Th2HfO6 (011) [P2/c, No. 13] by r2SCAN meta-GGA → surface energy 1.31 J/m2
Zr2GeO6 [P21/c, No. 14] by r2SCAN meta-GGA → density 5.95 g/cm³, energy above competing phases 36 meV/atom, cohesive energy 6.67 eV/atom
Ta2Ni8Cu2Zn5Al3 [P4/mmm] by r2SCAN meta-GGA (remark: the magnetic order is undecided) → magnetic moment 0.03 μB/atom
VMoC [P21/c, No. 14] by r2SCAN meta-GGA → density 7.57 g/cm³, energy above competing phases 61 meV/atom, cohesive energy 6.34 eV/atom, states at Fermi level 0.57 per eV per atom